[r2SCAN + harmonic transition-state theory on rescaled RPBE geometries and vibrations] Co (space group P63/mmc), F migration by the interstitial mechanism, ferromagnetic, under 1 bar of F2, as if the solution stayed dilute and no compound formed (remark: not checked against measurements; this functional tends to overestimate metals' moments): log₁₀ of the permeability Φ (atoms m⁻¹ s⁻¹) at 100 °C = -0.7, log₁₀ of the permeability Φ (atoms m⁻¹ s⁻¹) at 400 °C = 7.7, log₁₀ of the permeability Φ (atoms m⁻¹ s⁻¹) at 800 °C = 11.7
[r2SCAN+rVV10 + harmonic transition-state theory on rescaled r2SCAN geometries and vibrations] Mo (space group Im-3m), I migration by the interstitial mechanism, under 1 bar of I2, as if the solution stayed dilute and no compound formed (remark: not checked against measurements; the small cell strains the interstitial, raising its energy; the small cell strains the saddle, raising its energy): log₁₀ of the permeability Φ (atoms m⁻¹ s⁻¹) at 100 °C = -139.0, log₁₀ of the permeability Φ (atoms m⁻¹ s⁻¹) at 400 °C = -69.7, log₁₀ of the permeability Φ (atoms m⁻¹ s⁻¹) at 800 °C = -37.5
[PBEsol + harmonic transition-state theory on rescaled r2SCAN geometries and vibrations] trinickel silicide (space group Pm-3m, cubic), interstitial Ar diffusion, at rest Ar takes a site of Si and pushes that atom out, under 1 bar of Ar, as if the solution stayed dilute and no compound formed (remark: not checked against measurements; the lowest interstitial has a host atom off its site, which may take a high barrier to reach; in the undisturbed crystal it would dissolve less, bind to vacancies more strongly and perhaps move faster; the small cell strains the interstitial, raising its energy; the small cell strains the saddle, raising its energy; reaching this path from the most stable site may cost more): log₁₀ of the permeability Φ (atoms m⁻¹ s⁻¹) at 100 °C = -147.2, log₁₀ of the permeability Φ (atoms m⁻¹ s⁻¹) at 400 °C = -74.7, log₁₀ of the permeability Φ (atoms m⁻¹ s⁻¹) at 800 °C = -41.1
[PBEsol + harmonic transition-state theory on rescaled r2SCAN geometries and vibrations] TaN (space group P-6m2), Br migration by the interstitial mechanism, at rest Br takes a site of N and pushes that atom out, in the fastest direction, along [001], under 1 bar each of HBr and H2, as if the solution stayed dilute and no compound formed (remark: not checked against measurements; the small cell strains the interstitial, raising its energy; the small cell strains the saddle, raising its energy; a lower path may have been missed; reaching this path from the most stable site may cost more): log₁₀ of the permeability Φ (atoms m⁻¹ s⁻¹) at 100 °C = -215.7, log₁₀ of the permeability Φ (atoms m⁻¹ s⁻¹) at 400 °C = -112.3, log₁₀ of the permeability Φ (atoms m⁻¹ s⁻¹) at 800 °C = -64.3
[r2SCAN+rVV10 + harmonic transition-state theory on rescaled r2SCAN geometries and vibrations] AlN2Ti (space group I4_1/amd, tetragonal), interstitial S diffusion, at rest S takes a site of N and pushes that atom out, in the fastest direction, within the (001) plane, under 1 bar of S2, as if the solution stayed dilute and no compound formed (remark: not checked against measurements; the small cell strains the interstitial, raising its energy; the small cell strains the saddle, raising its energy; one saddle of the network is mostly a move of host atoms, with an assumed prefactor; a lower path may have been missed): log₁₀ of the permeability Φ (atoms m⁻¹ s⁻¹) at 100 °C = -106.4, log₁₀ of the permeability Φ (atoms m⁻¹ s⁻¹) at 400 °C = -51.5, log₁₀ of the permeability Φ (atoms m⁻¹ s⁻¹) at 800 °C = -25.8
[RPBE + harmonic transition-state theory on rescaled r2SCAN geometries and vibrations] niobium trialuminide (space group I4/mmm, tetragonal), interstitial S diffusion, in the fastest direction, nearly isotropic, under 1 bar of S2, as if the solution stayed dilute and no compound formed (remark: not checked against measurements; reaching this path from the most stable site may cost more): log₁₀ of the permeability Φ (atoms m⁻¹ s⁻¹) at 100 °C = -40.3, log₁₀ of the permeability Φ (atoms m⁻¹ s⁻¹) at 400 °C = -14.5, log₁₀ of the permeability Φ (atoms m⁻¹ s⁻¹) at 800 °C = -2.3
[r2SCAN+rVV10 + harmonic transition-state theory on rescaled r2SCAN geometries and vibrations] titanium monoaluminide (space group P4/mmm, tetragonal), interstitial Br diffusion, in the fastest direction, along [001], under 1 bar each of HBr and H2, as if the solution stayed dilute and no compound formed (remark: not checked against measurements; run without spin, though r2SCAN would give the crystal moments): log₁₀ of the permeability Φ (atoms m⁻¹ s⁻¹) at 100 °C = -64.3, log₁₀ of the permeability Φ (atoms m⁻¹ s⁻¹) at 400 °C = -27.9, log₁₀ of the permeability Φ (atoms m⁻¹ s⁻¹) at 800 °C = -10.9
[RPBE + harmonic transition-state theory on rescaled r2SCAN geometries and vibrations] ruthenium oxide (space group P4_2/mnm, tetragonal), interstitial He diffusion, in the fastest direction, along [001], under 1 bar of He, as if the solution stayed dilute and no compound formed (remark: not checked against measurements; run without spin, though r2SCAN would give the crystal moments; rough, as the barrier is comparable to kT): log₁₀ of the permeability Φ (atoms m⁻¹ s⁻¹) at 100 °C = -17.1, log₁₀ of the permeability Φ (atoms m⁻¹ s⁻¹) at 400 °C = -2.4, log₁₀ of the permeability Φ (atoms m⁻¹ s⁻¹) at 800 °C = 4.3
[r2SCAN + harmonic transition-state theory] trimolybdenum silicide (space group Pm-3n, cubic), interstitial S diffusion, under 1 bar each of H2S and H2, as if the solution stayed dilute and no compound formed (remark: not checked against measurements): log₁₀ of the permeability Φ (atoms m⁻¹ s⁻¹) at 100 °C = -65.1, log₁₀ of the permeability Φ (atoms m⁻¹ s⁻¹) at 400 °C = -27.0, log₁₀ of the permeability Φ (atoms m⁻¹ s⁻¹) at 800 °C = -9.3
[r2SCAN+rVV10 + harmonic transition-state theory on rescaled r2SCAN geometries and vibrations] vanadium monocarbide (space group Fm-3m, cubic), interstitial B diffusion, under 1 bar each of B2H6 and H2, as if the solution stayed dilute and no compound formed (remark: not checked against measurements; run without spin, though r2SCAN would give the crystal moments): log₁₀ of the permeability Φ (atoms m⁻¹ s⁻¹) at 100 °C = -25.6, log₁₀ of the permeability Φ (atoms m⁻¹ s⁻¹) at 400 °C = -1.8, log₁₀ of the permeability Φ (atoms m⁻¹ s⁻¹) at 800 °C = 9.3
[r2SCAN+rVV10 + harmonic transition-state theory on rescaled r2SCAN geometries and vibrations] N2TaTi (space group I4_1/amd, tetragonal), interstitial O diffusion, on the way O takes a site of N and pushes that atom out, in the fastest direction, along [001], under 1 bar each of H2O and H2, as if the solution stayed dilute and no compound formed (remark: not checked against measurements; the real crystal is probably full of vacancies, unlike this ideal one; one saddle of the network is mostly a move of host atoms, with an assumed prefactor): log₁₀ of the permeability Φ (atoms m⁻¹ s⁻¹) at 100 °C = -35.4, log₁₀ of the permeability Φ (atoms m⁻¹ s⁻¹) at 400 °C = -10.7, log₁₀ of the permeability Φ (atoms m⁻¹ s⁻¹) at 800 °C = 0.8
[r2SCAN+rVV10 + harmonic transition-state theory on rescaled r2SCAN geometries and vibrations] Ti2AlN (space group P63/mmc), F migration by the interstitial mechanism, in the fastest direction, within the (001) plane, under 1 bar of F2, as if the solution stayed dilute and no compound formed (remark: not checked against measurements; one saddle of the network is mostly a move of host atoms, with an assumed prefactor; beyond the dilute limit, so only a formal value): log₁₀ of the permeability Φ (atoms m⁻¹ s⁻¹) at 100 °C = 38.9, log₁₀ of the permeability Φ (atoms m⁻¹ s⁻¹) at 400 °C = 29.7, log₁₀ of the permeability Φ (atoms m⁻¹ s⁻¹) at 800 °C = 25.5
[r2SCAN+rVV10 + harmonic transition-state theory on rescaled r2SCAN geometries and vibrations] titanium monocarbide (space group Fm-3m, cubic), interstitial Cl diffusion, at rest Cl takes a site of C and pushes that atom out, under 1 bar each of HCl and H2, as if the solution stayed dilute and no compound formed (remark: not checked against measurements; the lowest interstitial has a host atom off its site, which may take a high barrier to reach; the small cell strains the saddle, raising its energy; a lower path may have been missed): log₁₀ of the permeability Φ (atoms m⁻¹ s⁻¹) at 100 °C = -126.7, log₁₀ of the permeability Φ (atoms m⁻¹ s⁻¹) at 400 °C = -62.0, log₁₀ of the permeability Φ (atoms m⁻¹ s⁻¹) at 800 °C = -31.9
[r2SCAN+rVV10 + harmonic transition-state theory on rescaled r2SCAN geometries and vibrations] pentatitanium trisilicide (space group P6_3/mcm, hexagonal), interstitial F diffusion, in the fastest direction, along [001], under 1 bar of F2, as if the solution stayed dilute and no compound formed (remark: not checked against measurements; beyond the dilute limit, so only a formal value): log₁₀ of the permeability Φ (atoms m⁻¹ s⁻¹) at 100 °C = 50.0, log₁₀ of the permeability Φ (atoms m⁻¹ s⁻¹) at 400 °C = 35.4, log₁₀ of the permeability Φ (atoms m⁻¹ s⁻¹) at 800 °C = 28.8
[RPBE + harmonic transition-state theory on rescaled r2SCAN geometries and vibrations] Al3Ru2 (space group I4/mmm, tetragonal), interstitial S diffusion, in the fastest direction, within the (001) plane, under 1 bar of S2, as if the solution stayed dilute and no compound formed (remark: not checked against measurements): log₁₀ of the permeability Φ (atoms m⁻¹ s⁻¹) at 100 °C = -36.2, log₁₀ of the permeability Φ (atoms m⁻¹ s⁻¹) at 400 °C = -12.6, log₁₀ of the permeability Φ (atoms m⁻¹ s⁻¹) at 800 °C = -1.6
[RPBE + harmonic transition-state theory on rescaled r2SCAN geometries and vibrations] IrSi (space group Pnma), I migration by the interstitial mechanism, at rest I takes a site of Si and pushes that atom out, in the fastest direction, along [001], under 1 bar of I2, as if the solution stayed dilute and no compound formed (remark: not checked against measurements; the lowest interstitial has a host atom off its site, which may take a high barrier to reach; the small cell strains the interstitial, raising its energy; the small cell strains the saddle, raising its energy; one saddle of the network is mostly a move of host atoms, with an assumed prefactor; a lower path may have been missed; reaching this path from the most stable site may cost more): log₁₀ of the permeability Φ (atoms m⁻¹ s⁻¹) at 100 °C = -97.0, log₁₀ of the permeability Φ (atoms m⁻¹ s⁻¹) at 400 °C = -46.2, log₁₀ of the permeability Φ (atoms m⁻¹ s⁻¹) at 800 °C = -22.6
[RPBE + harmonic transition-state theory on rescaled r2SCAN geometries and vibrations] niobium disilicide (space group P6_222, hexagonal), interstitial H diffusion, no tunneling, in the fastest direction, along [001], under 1 bar of H2, as if the solution stayed dilute and no compound formed (remark: not checked against measurements): log₁₀ of the permeability Φ (atoms m⁻¹ s⁻¹) at 100 °C = 0.7, log₁₀ of the permeability Φ (atoms m⁻¹ s⁻¹) at 400 °C = 9.0, log₁₀ of the permeability Φ (atoms m⁻¹ s⁻¹) at 800 °C = 13.0
[PBEsol + harmonic transition-state theory on rescaled r2SCAN geometries and vibrations] TiSi (space group Pnma), P migration by the interstitial mechanism, in the fastest direction, along [010], under 1 bar each of PH3 and H2, as if the solution stayed dilute and no compound formed (remark: not checked against measurements): log₁₀ of the permeability Φ (atoms m⁻¹ s⁻¹) at 100 °C = -32.6, log₁₀ of the permeability Φ (atoms m⁻¹ s⁻¹) at 400 °C = -8.1, log₁₀ of the permeability Φ (atoms m⁻¹ s⁻¹) at 800 °C = 3.5
[RPBE + harmonic transition-state theory on rescaled r2SCAN geometries and vibrations] V2AlC (space group P63/mmc), Cl migration by the interstitial mechanism, in the fastest direction, within the (001) plane, under 1 bar each of HCl and H2, as if the solution stayed dilute and no compound formed (remark: not checked against measurements; one saddle of the network is mostly a move of host atoms, with an assumed prefactor): log₁₀ of the permeability Φ (atoms m⁻¹ s⁻¹) at 100 °C = -64.7, log₁₀ of the permeability Φ (atoms m⁻¹ s⁻¹) at 400 °C = -28.3, log₁₀ of the permeability Φ (atoms m⁻¹ s⁻¹) at 800 °C = -11.4
[PBEsol + harmonic transition-state theory on rescaled r2SCAN geometries and vibrations] zirconium disilicide (space group Cmcm, orthorhombic), interstitial O diffusion, in the fastest direction, along [100], under 1 bar of O2, as if the solution stayed dilute and no compound formed (remark: not checked against measurements; an unconverged hop may be higher; beyond the dilute limit, so only a formal value): log₁₀ of the permeability Φ (atoms m⁻¹ s⁻¹) at 100 °C = 24.4, log₁₀ of the permeability Φ (atoms m⁻¹ s⁻¹) at 400 °C = 21.5, log₁₀ of the permeability Φ (atoms m⁻¹ s⁻¹) at 800 °C = 20.1
[PBEsol + harmonic transition-state theory on rescaled r2SCAN geometries and vibrations] Ta2C (space group P-3m1), O migration by the interstitial mechanism, in the fastest direction, within the (001) plane, under 1 bar each of H2O and H2, as if the solution stayed dilute and no compound formed (remark: not checked against measurements; one saddle of the network is mostly a move of host atoms, with an assumed prefactor): log₁₀ of the permeability Φ (atoms m⁻¹ s⁻¹) at 100 °C = -3.9, log₁₀ of the permeability Φ (atoms m⁻¹ s⁻¹) at 400 °C = 6.8, log₁₀ of the permeability Φ (atoms m⁻¹ s⁻¹) at 800 °C = 11.9
[r2SCAN+rVV10 + harmonic transition-state theory on rescaled r2SCAN geometries and vibrations] zirconium boride (space group P6/mmm, hexagonal), interstitial F diffusion, in the fastest direction, within the (001) plane, under 1 bar of F2, as if the solution stayed dilute and no compound formed (remark: not checked against measurements): log₁₀ of the permeability Φ (atoms m⁻¹ s⁻¹) at 100 °C = -35.4, log₁₀ of the permeability Φ (atoms m⁻¹ s⁻¹) at 400 °C = -11.7, log₁₀ of the permeability Φ (atoms m⁻¹ s⁻¹) at 800 °C = -0.7
[PBEsol + harmonic transition-state theory on rescaled r2SCAN geometries and vibrations] niobium(IV) carbide (space group Fm-3m, cubic), interstitial O diffusion, at rest O takes a site of C and pushes that atom out, under 1 bar each of H2O and H2, as if the solution stayed dilute and no compound formed (remark: not checked against measurements; the defect's cell may have distorted, which slightly raises its energy; reaching this path from the most stable site may cost more): log₁₀ of the permeability Φ (atoms m⁻¹ s⁻¹) at 100 °C = -50.9, log₁₀ of the permeability Φ (atoms m⁻¹ s⁻¹) at 400 °C = -19.1, log₁₀ of the permeability Φ (atoms m⁻¹ s⁻¹) at 800 °C = -4.2